First-principles data

PBE run on LiGaTaP3 [Ama2], on the lattice of LiAlTaP3 finished: N(E) within ~0.4 eV of EF = 0.333 states/eV per atom
PBEsol run on C15 Laves phase BaPd2 [Fd-3m, no. 227], +1.6% equibiaxial strain in (001) finished: E_strained − E_unstrained = 2.847 meV per atom, average in-plane normal stress (+ tensile, − compressive) = 1.494 GPa
PET-OMat-S (machine-learned potential) run on HfWC2 [R-3m, no. 166] finished: ΔEf = -0.5 eV/atom
WC run on spinel Co2TiO4 [Fd-3m, no. 227] (remark: doubtful: it includes the strain energy of another functional's geometry) finished: ΔEf = -1.8 eV/atom [measured: formation enthalpy -1447 kJ/mol (298 K)]
PBEsol run on Pd4GeGa [P-6m2, no. 187], using the Pd4GeSi cell parameters finished: calculated band-gap energy = 0.0 eV
PBEsol run on Ta2O5 [Cmmm, no. 65], at a pressure of 7.5 GPa finished: lattice parameter along the a axis = 3.804 Å, cell parameter along the b axis = 12.87 Å, c-axis lattice parameter = 3.833 Å, crystallographic density Dx = 7.821 g/cm3, ⟨dNN⟩ = 1.917 Å, min. O–1NN distance = 1.884 Å [measured: Ta2O5 (phase not stated) at ambient pressure: density 8.2 g/cm³ (printed as specific gravity)]
PBE run on WN [P6_3/mmc, no. 194], under uniaxial strain of +0.75% in the [1-100] direction finished: lattice parameter along the a axis = 2.870 Å, c-axis lattice parameter = 11.58 Å, crystallographic density Dx = 15.99 g/cm3, ⟨dNN⟩ = 2.176 Å, min. W–1NN distance = 2.157 Å, d_max from W to its first coordination shell = 2.237 Å [measured: unstrained WN (phase not stated): density 15940 kg/m³]
PBE run on SnGe3O8 [Pmmm, no. 47] finished: effective mass of electrons = 0.18 m0
PBE+U run on Ag2InCrF7 [Imma, no. 74] finished: max. atomic spin moment ms = 3.660 Bohr magnetons
LDA run on InGa3O6 [R3, no. 146], +3% biaxial strain parallel to (0001), zero out-of-plane strain finished: effective mass of electrons = 0.18 m0
PET-OMat-S (machine-learned potential) run on SnSi3 [P-4m2, no. 115], under uniaxial strain of +0.75% in the [110] direction finished: lowest optical phonon frequency at Γ (imaginary shown as negative) = 98.33 cm-1
PET-OMat-S (machine-learned potential) run on Zr2Nb2WC5 [R-3m, no. 166] finished: C44 = 188.5 GPa, Voigt-Reuss-Hill Poisson ratio ν_VRH = 0.244, isotropic aggregate VP = 7.472 km s⁻¹, polycrystalline transverse sound velocity = 4.349 km s⁻¹, elastic-constant Debye temperature TD = 630.5 K